Calculated properties

| formula | symmetry | method | result |
|---|---|---|---|
| CaPtGe3 | I4mm | r2SCAN | bare conduction-electron plasma energy Ep 4.76 eV; minimum unscreened ħω_p over polarizations 4.31 eV; energy of the lowest plasmon mode 15.87 eV; plasmonic FOM (−Re ε/Im ε) at 633 nm 0.01; solar-weighted absorptance of an optically thick sample 42 %; daylight transmittance of a 10 nm film 28 % |
| tetragonal GaRh3La2Si4 | No. 115 | r2SCAN | bare conduction-electron plasma energy Ep 4.19 eV; minimum unscreened ħω_p over polarizations 2.48 eV; energy of the lowest plasmon mode 15.68 eV; plasmonic FOM (−Re ε/Im ε) at 633 nm 0.08; solar-weighted absorptance of an optically thick sample 43 %; daylight transmittance of a 10 nm film 33 % |
| monoclinic PtRh6W | No. 12 | r2SCAN | bare conduction-electron plasma energy Ep 4.96 eV; minimum unscreened ħω_p over polarizations 4.72 eV; energy of the lowest plasmon mode 9.41 eV; plasmonic FOM (−Re ε/Im ε) at 633 nm 0.60; solar-weighted absorptance of an optically thick sample 23 %; daylight transmittance of a 10 nm film 10 % |
| NiRu2B2 | P4/mbm | r2SCAN | bare conduction-electron plasma energy Ep 3.89 eV; minimum unscreened ħω_p over polarizations 3.79 eV; plasmonic FOM (−Re ε/Im ε) at 633 nm 0.27; solar-weighted absorptance of an optically thick sample 35 %; daylight transmittance of a 10 nm film 14 %; spectral width of the hyperbolic regime 0.00 eV |
| tetragonal AgRh3La2Sb4 | No. 115 | r2SCAN | bare conduction-electron plasma energy Ep 3.79 eV; minimum unscreened ħω_p over polarizations 2.39 eV; energy of the lowest plasmon mode 14.68 eV; solar-weighted absorptance of an optically thick sample 49 %; daylight transmittance of a 10 nm film 33 %; spectral width of the hyperbolic regime 0.00 eV |
| tetragonal Zn2Ir2CoMnTa2 | No. 115 | r2SCAN | bare conduction-electron plasma energy Ep 2.82 eV; energy of the lowest plasmon mode 16.15 eV; solar-weighted absorptance of an optically thick sample 49 %; daylight transmittance of a 10 nm film 22 %; spectral width of the hyperbolic regime 0.00 eV; mean imaginary dielectric constant ε₂ due to interband transitions at wavelengths of 800 to 2500 nm 27 |
| hexagonal AuTa2C | No. 194 | r2SCAN | bare conduction-electron plasma energy Ep 5.45 eV; minimum unscreened ħω_p over polarizations 5.10 eV; energy of the lowest plasmon mode 18.27 eV; plasmonic FOM (−Re ε/Im ε) at 633 nm 0.00; solar-weighted absorptance of an optically thick sample 44 %; daylight transmittance of a 10 nm film 27 % |
| HfTi5Ru4 | P4/mmm | r2SCAN | bare conduction-electron plasma energy Ep 3.44 eV; minimum unscreened ħω_p over polarizations 2.51 eV; energy of the lowest plasmon mode 10.89 eV; solar-weighted absorptance of an optically thick sample 42 %; daylight transmittance of a 10 nm film 13 %; spectral width of the hyperbolic regime 0.00 eV |
| VPd6Pt2 | Fmmm | r2SCAN | bare conduction-electron plasma energy Ep 4.71 eV; minimum unscreened ħω_p over polarizations 4.52 eV; plasmonic FOM (−Re ε/Im ε) at 633 nm 0.79; solar-weighted absorptance of an optically thick sample 25 %; daylight transmittance of a 10 nm film 14 %; spectral width of the hyperbolic regime 0.00 eV |
| orthorhombic Al2Ga6Ca | No. 71 | r2SCAN | bare conduction-electron plasma energy Ep 5.53 eV; minimum unscreened ħω_p over polarizations 4.70 eV; energy of the lowest plasmon mode 13.64 eV; plasmonic FOM (−Re ε/Im ε) at 633 nm 0.19; solar-weighted absorptance of an optically thick sample 30 %; daylight transmittance of a 10 nm film 10 % |
| Nb6InSi | Pm-3 | r2SCAN | bare conduction-electron plasma energy Ep 3.95 eV; energy of the lowest plasmon mode 19.31 eV; solar-weighted absorptance of an optically thick sample 38 %; daylight transmittance of a 10 nm film 19 %; mean imaginary dielectric constant ε₂ due to interband transitions at wavelengths of 800 to 2500 nm 50 |
| TmAu | Cmcm | r2SCAN | bare conduction-electron plasma energy Ep 4.15 eV; minimum unscreened ħω_p over polarizations 3.81 eV; energy of the lowest plasmon mode 13.67 eV; plasmonic FOM (−Re ε/Im ε) at 633 nm 0.62; solar-weighted absorptance of an optically thick sample 35 %; daylight transmittance of a 10 nm film 33 % |
| orthorhombic Au5Y6 | No. 71 | r2SCAN | bare conduction-electron plasma energy Ep 3.19 eV; minimum unscreened ħω_p over polarizations 2.50 eV; energy of the lowest plasmon mode 12.07 eV; plasmonic FOM (−Re ε/Im ε) at 633 nm 0.72; solar-weighted absorptance of an optically thick sample 38 %; daylight transmittance of a 10 nm film 50 % |
| hexagonal Ta3B2P | No. 194 | r2SCAN | bare conduction-electron plasma energy Ep 2.76 eV; minimum unscreened ħω_p over polarizations 2.29 eV; energy of the lowest plasmon mode 22.75 eV; solar-weighted absorptance of an optically thick sample 47 %; daylight transmittance of a 10 nm film 24 %; spectral width of the hyperbolic regime 0.00 eV |
| Rb2Mo9S11 | R-3c | r2SCAN | bare conduction-electron plasma energy Ep 1.30 eV; minimum unscreened ħω_p over polarizations 1.23 eV; energy of the lowest plasmon mode 16.11 eV; solar-weighted absorptance of an optically thick sample 66 %; daylight transmittance of a 10 nm film 40 %; spectral width of the hyperbolic regime 0.00 eV |
| monoclinic PdY4Te2Se | No. 10 | r²SCAN+rVV10 | bare conduction-electron plasma energy Ep 2.71 eV; minimum unscreened ħω_p over polarizations 2.29 eV; energy of the lowest plasmon mode 14.94 eV; solar-weighted absorptance of an optically thick sample 58 %; daylight transmittance of a 10 nm film 58 %; spectral width of the hyperbolic regime 0.00 eV |
| tetragonal SnPd4BaAs2 | No. 123 | r2SCAN | bare conduction-electron plasma energy Ep 4.34 eV; minimum unscreened ħω_p over polarizations 3.58 eV; energy of the lowest plasmon mode 12.48 eV; plasmonic FOM (−Re ε/Im ε) at 633 nm 0.67; solar-weighted absorptance of an optically thick sample 41 %; daylight transmittance of a 10 nm film 45 % |
| monoclinic Th6AsSe2S3 | No. 12 | r2SCAN | bare conduction-electron plasma energy Ep 4.44 eV; minimum unscreened ħω_p over polarizations 3.97 eV; energy of the lowest plasmon mode 13.35 eV; plasmonic FOM (−Re ε/Im ε) at 633 nm 1.5; solar-weighted absorptance of an optically thick sample 34 %; daylight transmittance of a 10 nm film 61 % |
| tetragonal PdSc3O | No. 140 | r2SCAN | bare conduction-electron plasma energy Ep 2.98 eV; energy of the lowest plasmon mode 12.94 eV; solar-weighted absorptance of an optically thick sample 54 %; daylight transmittance of a 10 nm film 38 %; spectral width of the hyperbolic regime 0.00 eV; mean imaginary dielectric constant ε₂ due to interband transitions at wavelengths of 800 to 2500 nm 18 |
| orthorhombic InLa2N | No. 63 | r2SCAN | bare conduction-electron plasma energy Ep 3.16 eV; minimum unscreened ħω_p over polarizations 1.94 eV; energy of the lowest plasmon mode 11.81 eV; solar-weighted absorptance of an optically thick sample 48 %; daylight transmittance of a 10 nm film 26 %; spectral width of the hyperbolic regime 0.00 eV |
| Ta2Nb2Mn | I4/mmm | r2SCAN | bare conduction-electron plasma energy Ep 6.26 eV; minimum unscreened ħω_p over polarizations 4.69 eV; energy of the lowest plasmon mode 21.04 eV; plasmonic FOM (−Re ε/Im ε) at 633 nm 0.11; solar-weighted absorptance of an optically thick sample 35 %; daylight transmittance of a 10 nm film 16 % |
| monoclinic Al2Zn3Ag3 | No. 12 | r2SCAN | bare conduction-electron plasma energy Ep 6.33 eV; minimum unscreened ħω_p over polarizations 5.47 eV; energy of the lowest plasmon mode 11.67 eV; plasmonic FOM (−Re ε/Im ε) at 633 nm 0.52; solar-weighted absorptance of an optically thick sample 25 %; daylight transmittance of a 10 nm film 14 % |
| orthorhombic Ga4PtIrY2 | No. 38 | r2SCAN | bare conduction-electron plasma energy Ep 4.36 eV; minimum unscreened ħω_p over polarizations 3.74 eV; energy of the lowest plasmon mode 14.56 eV; solar-weighted absorptance of an optically thick sample 45 %; daylight transmittance of a 10 nm film 26 %; spectral width of the hyperbolic regime 0.00 eV |
| tetragonal Rh2MgGe2 | No. 139 | r2SCAN | bare conduction-electron plasma energy Ep 4.73 eV; minimum unscreened ħω_p over polarizations 4.26 eV; energy of the lowest plasmon mode 15.57 eV; solar-weighted absorptance of an optically thick sample 45 %; daylight transmittance of a 10 nm film 23 %; spectral width of the hyperbolic regime 0.00 eV |
| Dy2AlGe2 | P4/mbm | r2SCAN | bare conduction-electron plasma energy Ep 3.23 eV; minimum unscreened ħω_p over polarizations 2.94 eV; energy of the lowest plasmon mode 15.77 eV; solar-weighted absorptance of an optically thick sample 47 %; daylight transmittance of a 10 nm film 17 %; spectral width of the hyperbolic regime 0.00 eV |
| W2RhPt | Cmmm | r2SCAN | bare conduction-electron plasma energy Ep 6.32 eV; minimum unscreened ħω_p over polarizations 5.48 eV; energy of the lowest plasmon mode 14.38 eV; solar-weighted absorptance of an optically thick sample 36 %; daylight transmittance of a 10 nm film 12 %; spectral width of the hyperbolic regime 0.00 eV |
| La2AgSn8 | P4/mmm | r2SCAN | bare conduction-electron plasma energy Ep 5.00 eV; minimum unscreened ħω_p over polarizations 4.66 eV; energy of the lowest plasmon mode 13.08 eV; plasmonic FOM (−Re ε/Im ε) at 633 nm 1.1; solar-weighted absorptance of an optically thick sample 24 %; daylight transmittance of a 10 nm film 22 % |
| tetragonal MnNbTi2 | No. 123 | r2SCAN | bare conduction-electron plasma energy Ep 5.01 eV; minimum unscreened ħω_p over polarizations 3.73 eV; energy of the lowest plasmon mode 10.18 eV; solar-weighted absorptance of an optically thick sample 39 %; daylight transmittance of a 10 nm film 15 %; spectral width of the hyperbolic regime 0.00 eV |
| ScRhAl | Imma | r2SCAN | bare conduction-electron plasma energy Ep 4.51 eV; minimum unscreened ħω_p over polarizations 3.44 eV; energy of the lowest plasmon mode 16.22 eV; plasmonic FOM (−Re ε/Im ε) at 633 nm 0.17; solar-weighted absorptance of an optically thick sample 40 %; daylight transmittance of a 10 nm film 29 % |
| La5Pt3Cu2Al15 | I4mm | r2SCAN | bare conduction-electron plasma energy Ep 3.68 eV; minimum unscreened ħω_p over polarizations 2.57 eV; energy of the lowest plasmon mode 13.48 eV; plasmonic FOM (−Re ε/Im ε) at 633 nm 0.20; solar-weighted absorptance of an optically thick sample 40 %; daylight transmittance of a 10 nm film 24 % |
| hexagonal Rh6NaSi4 | No. 187 | r2SCAN | bare conduction-electron plasma energy Ep 2.91 eV; minimum unscreened ħω_p over polarizations 2.66 eV; energy of the lowest plasmon mode 19.04 eV; solar-weighted absorptance of an optically thick sample 46 %; daylight transmittance of a 10 nm film 23 %; spectral width of the hyperbolic regime 0.00 eV |
| cubic CuNiMgY | No. 216 | r2SCAN | bare conduction-electron plasma energy Ep 5.73 eV; energy of the lowest plasmon mode 12.71 eV; plasmonic FOM (−Re ε/Im ε) at 633 nm 0.66; solar-weighted absorptance of an optically thick sample 32 %; daylight transmittance of a 10 nm film 39 %; mean imaginary dielectric constant ε₂ due to interband transitions at wavelengths of 800 to 2500 nm 25 |